hybrid DFT (HSE06) predicts that a H_i-Ag_Si pair in elemental silicon-I (charge -1, spin 1/2, about Cs symmetry, nucleus: Ag with 1 H at 1.76 Å and 4 Si at 2.36 to 2.79 Å, part of the defect, 2.45 Å from the atom with the most spin) (remark: not fully relaxed) has a Voronoi spin population of the atom of 0.154 electrons, a s contribution to the site's PAW-sphere spin magnetisation of -0.002 electrons, an integrated p spin density inside the atomic PAW sphere of 0.026 electrons and a d contribution to the site's PAW-sphere spin magnetisation of 0.039 electrons.